DFT results

a single Ru adatom on Cu(111) with Ge in a quarter of its top layer; transition-state theory on r2SCAN+rVV10 (remark: not checked against measurements; functionals disagree on its spin; the added element's arrangement is assumed; the prefactor is assumed, and may be tenfold off); exchange rate per path with a surface atom at 25 °C 1.6e+06 s⁻¹; exchange rate per path with a surface atom at 100 °C 2.9e+07 s⁻¹; exchange rate per path with a surface atom at 250 °C 7.8e+08 s⁻¹; exchange rate per path with a surface atom at 400 °C 4.8e+09 s⁻¹
single Cu adatom on the Ru(0001) surface whose outermost layer is one-quarter Pb; transition-state theory on RPBE with PBEsol's prefactor (remark: not checked against measurements; the added element's arrangement is assumed; the prefactor is assumed, and may be tenfold off); exchange rate per path with a surface atom at 25 °C 0.00031 s⁻¹; exchange rate per path with a surface atom at 100 °C 0.56 s⁻¹; exchange rate per path with a surface atom at 250 °C 3000 s⁻¹; exchange rate per path with a surface atom at 400 °C 340000 s⁻¹